N2S3O2 (space group C2/c) | r2SCAN+rVV10 shifted to the HSE06 gap | index of refraction at 589 nm for light polarized 24° from the c-axis: 1.74 | real part of the refractive index for E ∥ b at 589 nm: 1.99 | n(589 nm) at 17° from the a axis: 3.96
Rb2HfIBr5 (space group I4mm) | r2SCAN+rVV10 shifted to the HSE06 gap | RI at 589 nm (polarization ⊥ c): 1.97 | refractive index along the c axis at 589 nm: 2.00